Crystal & Method & Remark & Thermodynamic threshold energy at 0 K [eV] \\
\hline
gas-phase ion-pair formation e⁻ + GaMe2(CH2SiMe3) → GaMe2⁺ + CH2SiMe3⁻ + e⁻ & B2GP-PLYP-D3(BJ)//ωB97X-D3(BJ) & not checked against measurements & 8.40 \\
gas-phase dissociative electron attachment e⁻ + ZrCl4(NHMe2) → ZrCl4⁻ + HNMe2 & ωB97M-V//ωB97X-D3(BJ) & not checked against measurements & -0.58 \\
gas-phase dissociative electron attachment e⁻ + GaMe2(NH2) → GaMe(NH2)⁻ + CH3 & B2GP-PLYP-D3(BJ)//ωB97X-D3(BJ) & not checked against measurements & 2.12 \\
gas-phase dissociative electron attachment e⁻ + TeCl(NMe2) → TeCl + NMe2⁻ & PBE0-D3(BJ)//ωB97X-D3(BJ) & not checked against measurements & 1.50 \\
fragmentation of an isolated GeF(OH)$_{3}$ molecule into GeF(OH)$_{2}$⁻ and OH upon electron attachment & r2SCAN-D4//ωB97X-D3(BJ) & not checked against measurements & 1.50 \\
gas-phase dissociative electron attachment e⁻ + Mo(NtBu)2Cl2 → Mo(NtBu)Cl2⁻ + NtBu & ωB97M-V//ωB97X-D3(BJ) & not checked against measurements; far from the other functionals; a ground state's spin is unsure & 2.59 \\
the gas-phase dissociative electron attachment e⁻ + IrMeCl2 → IrMeCl⁻ (rearranged) + Cl & PBE0-D3(BJ)//ωB97X-D3(BJ) & not checked against measurements; a ground state's spin is unsure & 1.42 \\
the gas-phase dissociative ionization e⁻ + Zn(SH)2 → Zn(SH)⁺ + SH + 2 e⁻ & CCSD(T)//ωB97X-D3(BJ) & not checked against measurements & 11.77 \\
gas-phase dissociative ionization e⁻ + Si(OEt)4 → Si(OEt)3 + OEt⁺ (rearranged) + 2 e⁻ & B2GP-PLYP-D3(BJ)//ωB97X-D3(BJ) & not checked against measurements & 11.60 \\
WH$_{2}$Cl$_{2}$ + Cl⁺ + 2e⁻ channel in the electron ionization of gas-phase WH$_{2}$Cl$_{3}$ & CCSD(T)//ωB97X-D3(BJ) & not checked against measurements; a structure keeps a stray imaginary mode & 16.46 \\
gas-phase dissociative ionization e⁻ + AsH2(NHMe) → AsH(NHMe) + H⁺ + 2 e⁻ & CCSD(T)//ωB97X-D3(BJ) & not checked against measurements & 16.51 \\
gas-phase ion-pair formation e⁻ + SbMe2(iPr) → SbMe2⁻ + iPr⁺ + e⁻ & B2GP-PLYP-D3(BJ)//ωB97X-D3(BJ) & not checked against measurements & 8.75 \\
gas-phase ion-pair formation e⁻ + Mo(EtCp)2H2 → Mo(EtCp)H2⁺ (rearranged) + EtCp⁻ + e⁻ & r2SCAN-D4//ωB97X-D3(BJ) & not checked against measurements & 9.61 \\
gas-phase dissociative electron attachment e⁻ + Nb(NtBu)H2 → NbH2 + NtBu⁻ & ωB97M-V//ωB97X-D3(BJ) & not checked against measurements; unsure, as CCSD(T) disagrees & 5.25 \\
the gas-phase dissociative ionization e⁻ + InCl(NMe2)2 → InCl(NMe2)⁺ (as loosely held pieces) + NMe2 + 2 e⁻ & ωB97M-V//ωB97X-D3(BJ) & not checked against measurements & 7.53 \\
gas-phase negative ion formation via e⁻ + GaHBr → GaH + Br⁻ & ωB97M-V//ωB97X-D3(BJ) & not checked against measurements & -1.00 \\
gas-phase negative-ion formation process InH + e⁻ → H⁻ + In & ωB97M-V//ωB97X-D3(BJ) & not checked against measurements & 1.72 \\
the gas-phase ion-pair formation e⁻ + ClF4 → ClF3⁺ + F⁻ + e⁻ & PBE0-D3(BJ)//ωB97X-D3(BJ) & not checked against measurements & 9.75 \\
gas-phase dissociative electron attachment e⁻ + Hf(NMe2)3(OiPr) → Hf(NMe2)2(OiPr)⁻ + NMe2 & PBE0-D3(BJ)//ωB97X-D3(BJ) & not checked against measurements & 3.80 \\
the gas-phase ion-pair formation e⁻ + HfH3(SH) → HfH2(SH)⁺ + H⁻ + e⁻ & r2SCAN-D4//ωB97X-D3(BJ) & not checked against measurements & 9.74 \\
the gas-phase ion-pair formation e⁻ + W(NtBu) → W⁻ + NtBu⁺ (rearranged) + e⁻ & ωB97M-V//ωB97X-D3(BJ) & not checked against measurements & 10.30 \\
electron-induced dipolar dissociation of gaseous MoO$_{2}$(OH) into O⁻ and MoO(OH)⁺ & ωB97M-V//ωB97X-D3(BJ) & not checked against measurements; unsure, as CCSD(T) disagrees & 12.54 \\
gas-phase dissociative ionization e⁻ + GaCl2(OMe) → GaCl2⁺ + OCH3 + 2 e⁻ & ωB97M-V//ωB97X-D3(BJ) & not checked against measurements & 11.70 \\
gas-phase dissociative ionization e⁻ + MoCp2(OH) → MoCp(OH)⁺ + Cp + 2 e⁻ & B2GP-PLYP-D3(BJ)//ωB97X-D3(BJ) & not checked against measurements & 9.56 \\
neutral loss of OH on electron ionization of gaseous MoOCl(OH) (products: MoOCl⁺ + OH + 2 e⁻) & PBE0-D3(BJ)//ωB97X-D3(BJ) & not checked against measurements & 12.78 \\
the gas-phase dissociative ionization e⁻ + Ti(NH2)(NMe2) → Ti(NH2) + NMe2⁺ + 2 e⁻ & B2GP-PLYP-D3(BJ)//ωB97X-D3(BJ) & not checked against measurements; a structure keeps a stray imaginary mode; a ground state's spin is unsure; the ion is taken intact, though it has a lower isomer & 12.43 \\
gas-phase dissociative ionization e⁻ + PH(NMe2) → P(NMe2)⁺ + H + 2 e⁻ & r2SCAN-D4//ωB97X-D3(BJ) & not checked against measurements & 10.00 \\
electron-induced dipolar dissociation of gaseous CHBrI into I⁻ and CHBr⁺ & r2SCAN-D4//ωB97X-D3(BJ) & not checked against measurements & 8.46 \\
gas-phase ion-pair formation e⁻ + YCl3(OMe2) → YCl3⁻ + Me2O⁺ + e⁻ & B2GP-PLYP-D3(BJ)//ωB97X-D3(BJ) & not checked against measurements & 9.82 \\
formation of rearranged W(PH$_{3}$)⁻ and neutral CO by DEA to gaseous W(CO)(PH$_{3}$) & CCSD(T)//ωB97X-D3(BJ) & not checked against measurements & -0.56 \\
gas-phase reaction e + MnH(CO)$_{5}$ → CO⁺ + MnH(CO)$_{4}$ + 2e & ωB97M-V//ωB97X-D3(BJ) & not checked against measurements & 15.92 \\
gas-phase ion-pair formation e⁻ + SiH(OMe)2 → SiH(OMe)⁻ + OCH3⁺ (rearranged) + e⁻ & ωB97M-V//ωB97X-D3(BJ) & not checked against measurements & 10.04 \\